| compound | space group | case | functional | result |
|---|---|---|---|---|
| rhombohedral ZrAl2N2 | R-3m | on the lattice of Sc2ZrN2 | r²SCAN+D3(BJ) | density of states N(E) averaged over approximately EF ± 0.2 eV 0.194 states/eV per atom |
| orthorhombic Au3SF2 | Immm | +2.4% uniaxial strain along [100] | r²SCAN+D3(BJ)-ATM | density of states N(E) averaged over approximately EF ± 0.2 eV 0.218 states/eV per atom; strain energy 2.047 meV/atom; uniaxial normal stress (compression negative) 1.707 GPa |
| hexagonal ZnPd2Hf | P63/mmc | - | LAK | density of states N(E) averaged over approximately EF ± 0.2 eV 0.505 states/eV per atom |
| orthorhombic Ti4N3O | Cmmm | on the lattice of Zr4N3O | HSE03+SOC | density of states N(E) averaged over approximately EF ± 0.2 eV 0.366 states/eV per atom |
| TaMo2 | Cmcm | - | SCAN | density of states N(E) averaged over approximately EF ± 0.2 eV 0.488 states/eV per atom |
| full-Heusler GaCo2Fe | - | - | optB86b-vdW | density of states N(E) averaged over approximately EF ± 0.2 eV 0.292 states/eV per atom; avg. Fermi velocity vF 5.804 10⁵ m/s; spin polarisation near the Fermi level 49.85 %; max. atomic spin moment ms 2.726 μ_B |
| hexagonal TaYN2 | P63/mmc | - | r2SCAN meta-GGA | density of states N(E) averaged over approximately EF ± 0.2 eV 0.026 states/eV per atom |
| orthorhombic PdTa3 | Cmmm | - | vdW-DF-cx | density of states N(E) averaged over approximately EF ± 0.2 eV 0.930 states/eV per atom; avg. Fermi velocity vF 4.172 10⁵ m/s |